DFT results

* BaCrSb2 (I4/mmm), under uniaxial strain of +1.2% in the [100] direction: MACE-MPA-0 (machine-learned potential) energy relative to the unstrained cell 0.674 meV/atom, uniaxial stress, positive in tension 0.577 GPa
* calcium zirconate (P3m1), (0001) in-plane biaxial strain of -2%: rigid-ion Morse (force field) energy relative to the unstrained cell 13.00 meV/atom, mean in-plane stress, positive in tension -8.398 GPa
* GeSi2O6 (C2), ε_biax = +2.4% in the (001) plane, all other strains zero: SevenNet-l3i5 (machine-learned potential) energy relative to the unstrained cell 3.802 meV/atom, mean in-plane stress, positive in tension 1.786 GPa
* Sn4S7Se (P3m1), ε_biax = +2.4% in the (0001) plane, all other strains zero: PBE+D3(BJ) energy relative to the unstrained cell 11.80 meV/atom, mean in-plane stress, positive in tension 3.336 GPa
* CsCl-type TiRu, (110) in-plane biaxial strain of -0.8%: SevenNet-l3i5 (machine-learned potential) energy relative to the unstrained cell 1.699 meV/atom, mean in-plane stress, positive in tension -2.337 GPa
* Ag3Zn3Sn2 (Pmm2), sheared by +1.12% between the [010] and [001] axes: PET-MAD-S 1.6 (machine-learned potential) (remark: doubtful: it relaxed to a cell whose proportions differ from the given one's by over 8%) energy relative to the unstrained cell -0.041 meV/atom, shear stress -0.052 GPa
* bismuth oxyselenide (I4/mmm), under uniaxial strain of -2.4% in the [001] direction: PBE+D3(BJ) energy relative to the unstrained cell 3.900 meV/atom, uniaxial stress, positive in tension -2.680 GPa
* InGa2Al2Sb5 (R3m), -2% biaxial strain in the (0001) plane: DFT (PBE) energy relative to the unstrained cell 8.242 meV/atom, mean in-plane stress, positive in tension -2.141 GPa
* Al2PAs (P-4m2), sheared by +1.5% between the [100] and [001] axes: WC energy relative to the unstrained cell 0.835 meV/atom, shear stress 0.826 GPa
* Ga6AlInP8 (Pm), +1.6% uniaxial strain along [010], other dimensions held: CHGNet 0.3.0+D3(BJ) (machine-learned potential) energy relative to the unstrained cell 1.700 meV/atom, uniaxial stress, positive in tension 1.655 GPa
* tetragonal BTO (P4mm), (001) in-plane biaxial strain of -0.75%: PET-OMAD-S (machine-learned potential) energy relative to the unstrained cell 1.250 meV/atom, mean in-plane stress, positive in tension -2.100 GPa
* Mg2TiGeO6 (R3), (0001) in-plane biaxial strain of +1.6%: rigid-ion Morse (force field) energy relative to the unstrained cell 6.908 meV/atom, mean in-plane stress, positive in tension 6.604 GPa
* InGa3O6 (Cm), (010) in-plane biaxial strain of -2%: DFT (PBE) energy relative to the unstrained cell 8.381 meV/atom, mean in-plane stress, positive in tension -5.740 GPa
* SnZnSSe, sheet, +2% uniaxial strain in its plane, at right angles to a shortest lattice vector: DFT (PBE) (remark: doubtful: it relaxed to a cell whose proportions differ from the given one's by over 8%) energy relative to the unstrained cell 0.012 meV/atom, uniaxial stress, positive in tension 0.065 N/m
* MgZnNF (P-6m2), (0001) in-plane biaxial strain of -3%: DFT (PBE) energy relative to the unstrained cell 20.28 meV/atom, mean in-plane stress, positive in tension -8.908 GPa
* CaHoPd2 (Fm-3m), (001) in-plane biaxial strain of +3%: DFT (PBE) (remark: not the ground state; doubtful: it includes the strain energy of another functional's geometry) energy relative to the unstrained cell -2.850 meV/atom
* YSc2InN4 (I4/mmm), under uniaxial strain of -3% in the [110] direction: PET-MAD-S 1.6 (machine-learned potential) energy relative to the unstrained cell 11.22 meV/atom, uniaxial stress, positive in tension -9.761 GPa
* tetratantalum hafnium pentacarbide (C2/m), under uniaxial strain of -1.6% in the [010] direction: PET-MAD-S 1.6 (machine-learned potential) energy relative to the unstrained cell 2.877 meV/atom, uniaxial stress, positive in tension -4.932 GPa
* ScTeCl, sheet, +2.4% uniaxial strain in its plane, at right angles to a shortest lattice vector: DFT-LDA energy relative to the unstrained cell 0.356 meV/atom, uniaxial stress, positive in tension 0.120 N/m
* SnSSe (P3m1), +1.6% biaxial strain in the (0001) plane: PBE+D3(BJ) energy relative to the unstrained cell 4.687 meV/atom, mean in-plane stress, positive in tension 1.997 GPa
* ScSbSeTe2, two-dimensional crystal, +2.4% in-plane biaxial strain: DFT (PBEsol) energy relative to the unstrained cell 7.653 meV/atom, mean in-plane stress, positive in tension 1.815 N/m
* P-copper tungsten sulfide, (001) in-plane biaxial strain of +1.5%: rev-vdW-DF2 energy relative to the unstrained cell 3.758 meV/atom, mean in-plane stress, positive in tension 1.681 GPa
* GaAl3N4 (Cm), (001) in-plane biaxial strain of -2.25%: DFT (PBEsol) (remark: doubtful) energy relative to the unstrained cell 13.67 meV/atom
* CoNi3Si4 (Pm), (010) in-plane biaxial strain of +3%: CHGNet 0.3.0 (machine-learned potential) (remark: doubtful: it relaxed to a cell whose proportions differ from the given one's by over 8%) energy relative to the unstrained cell 3.582 meV/atom, mean in-plane stress, positive in tension 1.053 GPa
* Ga4As3Sb (R3m), -0.8% biaxial strain in the (0001) plane: PET-OMAD-S (machine-learned potential) energy relative to the unstrained cell 1.292 meV/atom, mean in-plane stress, positive in tension -1.067 GPa
* HfZrCl8 (P2), ε_biax = +1.5% in the (001) plane, all other strains zero: PET-OMAD-S+D3(BJ) (machine-learned potential) energy relative to the unstrained cell 1.377 meV/atom, mean in-plane stress, positive in tension 0.535 GPa
* ZrTi2N2O (I4mm), (100) in-plane biaxial strain of +0.5%: MACE-MPA-0 (machine-learned potential) energy relative to the unstrained cell 0.576 meV/atom, mean in-plane stress, positive in tension 1.700 GPa
* PdAgCu2 (P4/mmm), +1.5% biaxial strain in the (001) plane, other dimensions held: SevenNet-0 (machine-learned potential) energy relative to the unstrained cell 5.251 meV/atom, mean in-plane stress, positive in tension 3.764 GPa
* aluminium vanadate (I-4m2), (100) in-plane biaxial strain of -0.5%: CHGNet 0.3.0 (machine-learned potential) energy relative to the unstrained cell 0.367 meV/atom, mean in-plane stress, positive in tension -1.003 GPa
* Zr4VC5 (R-3m), ε_biax = +1.5% in the (0001) plane, all other strains zero: PET-MAD-S 1.6 (machine-learned potential) energy relative to the unstrained cell 9.230 meV/atom, mean in-plane stress, positive in tension 7.840 GPa
* PtPd3CuAl3 (P4mm), ε_biax = -3.6% in the (100) plane, all other strains zero: SevenNet-0 (machine-learned potential) energy relative to the unstrained cell 42.29 meV/atom, mean in-plane stress, positive in tension -14.64 GPa
* CdZn2S3 (P3m1), under uniaxial strain of -1.2% in the [1-100] direction: PET-OMat-S (machine-learned potential) energy relative to the unstrained cell 0.665 meV/atom, uniaxial stress, positive in tension -0.820 GPa